DFT results

PbZn$_{2}$(BO$_{3}$)$_{2}$ (Pccn); r2SCAN shifted to the HSE06 gap; threshold energy for direct absorption of 1 per micrometer: 5.64 eV; computed absorption onset relative to the band gap: 0.57 eV; threshold energy for direct absorption of 10 per micrometer: 5.89 eV; absorption coefficient at 589 nm from direct transitions: 0.00 per μm; photovoltaic efficiency limit of a 0.5 μm film from direct optical transitions: 0.0 %
Zr$_{3}$Ni$_{8}$In (R3m); DFT-r2SCAN; per-atom electron population of the occupied In(5p) states: 2.6; mean energy of the filled indium 5p states measured from the Fermi level: -3.76 eV
BiAuCl6 (P-1); r2SCAN+rVV10; electron band mass: 4.50 m_0
W$_{3}$Mo$_{8}$ (C2/m); DFT-r2SCAN; elastic constant C$_{11}$: 492 GPa; elastic constant C$_{12}$: 174 GPa; elastic constant C$_{13}$: 190 GPa; elastic constant C$_{22}$: 508 GPa; elastic constant C$_{23}$: 175 GPa; elastic constant C$_{33}$: 492 GPa
Mn$_{3}$SnO$_{6}$ (Pc); r2SCAN+U; shortest Mn–O bond length: 1.87 Å; shortest Sn–O bond length: 2.02 Å
Li$_{2}$FeF$_{5}$ (C2/c); r2SCAN+U; cell volume per atom: 10.4 Å³/atom
LiNdGe2 (Pnma); DFT-r2SCAN (remark: metallic, and in good metals electrons carry most of the heat); bulk-to-shear modulus ratio: 1.36; v$_{l}$: 4.53 km/s; transverse acoustic velocity: 2.76 km/s; v$_{m}$: 3.05 km/s; Debye temperature T$_{D}$: 331 K; minimum lattice thermal conductivity κ$_{min}$: 0.74 W m⁻¹ K⁻¹
Mg$_{5}$Pd$_{2}$Sn$_{4}$ (Pbam); DFT-r2SCAN; formation enthalpy: -0.34 eV/atom
monoclinic La$_{2}$NiMnO$_{6}$; r2SCAN+U; ⟨V$_{Bader}$⟩(La): 17.2 Å3; ⟨V$_{Bader}$⟩(Ni): 8.1 Å3; ⟨V$_{Bader}$⟩(Mn): 6.5 Å3; ⟨V$_{Bader}$⟩(O): 11.3 Å3
YMg$_{8}$Cu$_{4}$ (I4/mmm); DFT-r2SCAN (remark: metallic, and in good metals electrons carry most of the heat); bulk-to-shear modulus ratio: 2.13; v$_{l}$: 5.13 km/s; transverse acoustic velocity: 2.76 km/s; v$_{m}$: 3.08 km/s; Debye temperature T$_{D}$: 347 K; minimum lattice thermal conductivity κ$_{min}$: 0.85 W m⁻¹ K⁻¹
Sc$_{2}$TiRh$_{3}$ (Cmmm); DFT-r2SCAN; principal component of the electric field gradient at the scandium site: -0.60 ×10²¹ V/m²; asymmetry parameter η of the Sc EFG tensor: 0.96; Sc quadrupolar coupling magnitude: 3.20 MHz; frequency of the uppermost Sc NQR line: 0.617 MHz; principal component of the electric field gradient at the titanium site: 0.88 ×10²¹ V/m²; asymmetry parameter η of the Ti EFG tensor: 0.03
Ti$_{5}$VN$_{6}$ (C2/m); DFT-r2SCAN; formation enthalpy: -1.83 eV/atom
TaSeS (R3m); r2SCAN+rVV10; elastic constant C$_{11}$: 186 GPa; elastic constant C$_{12}$: 58.6 GPa; elastic constant C$_{13}$: 8.1 GPa; elastic constant C$_{33}$: 49.8 GPa; elastic constant C$_{44}$: 13.4 GPa; elastic constant C$_{14}$: 3.8 GPa
RbAgZrSeS$_{2}$ (P2$_{1}$/m); r2SCAN+rVV10 shifted to the HSE06 gap; computed absorption onset relative to the band gap: 0.97 eV; threshold energy for direct absorption of 10 per micrometer: 2.68 eV; absorption coefficient at 589 nm from direct transitions: 1.4 per μm; photovoltaic efficiency limit of a 0.5 μm film from direct optical transitions: 15.3 %
Y$_{2}$AuGa$_{3}$ (Fmmm); DFT-r2SCAN; unscreened Drude ħω_p: 3.87 eV; lowest principal unscreened plasma frequency: 3.20 eV; ħω of the lowest plasmon: 13.71 eV; plasmonic figure of merit −ε′/ε″ at 633 nm: 0.22; solar absorptance α$_{s}$ (opaque): 44 %; daylight transmittance of a 10 nm film: 32 %
ScCo$_{6}$Ge$_{4}$Si$_{2}$ (P6/mmm); DFT-r2SCAN; ε$_{2}$^inter(3 eV): 15; ε$_{2}$^inter(5 eV): 15
Ho6RhBi2 (P-62m); r2SCAN+rVV10; μ_Rh (excl. 4f moments): 0.16 Bohr magnetons
Ca$_{8}$NiAu$_{2}$ (C2/m); DFT-r2SCAN; elastic constant C$_{44}$: 6.4 GPa; elastic constant C$_{55}$: 16.2 GPa; elastic constant C$_{66}$: 10.5 GPa; elastic constant C$_{15}$: -3.4 GPa; elastic constant C$_{25}$: 1.1 GPa; elastic constant C$_{35}$: 1.9 GPa
PbFeP2O7 (P21/c); r2SCAN+U; shortest P–O bond length: 1.52 Å; shortest Fe–O bond length: 2.01 Å; shortest Pb–O bond length: 2.45 Å
gamma-Ag$_{5}$Cd$_{8}$; DFT-r2SCAN; bulk modulus B: 80 GPa
C15H12AgN3O3S (P-1); r2SCAN+rVV10 shifted to the HSE06 gap; principal refractive index at 589 nm (39° from b): 1.74; 589 nm refractive index for polarization 42° off the c-axis: 1.97; refractive index at 589 nm in a direction 35° from the a axis: 2.11
La2Rh3Ga (R-3m); DFT-r2SCAN; ω$_{p}$: 3.69 eV; Fermi-surface rms average of v$_{F}$: 5.11 ×10⁵ m/s; ρ·λ: 19.4 ×10⁻¹⁶ Ω m²; min. plasma freq.: 3.50 eV; maximum plasma frequency: 4.03 eV; ρλ product along the best axis: 16.8 ×10⁻¹⁶ Ω m²
Ni$_{2}$CoS$_{6}$ (C2/m); r2SCAN+rVV10; 3d-projected local density of states at the Fermi level per eV per nickel atom: 0.12; 3d-projected local density of states at the Fermi level per eV per cobalt atom: 0.50; 3p-projected local density of states at the Fermi level per eV per sulfur atom: 0.27
Tl$_{3}$Zn$_{2}$CrF$_{9}$ (C2/m); r2SCAN+U; formation enthalpy: -2.38 eV/atom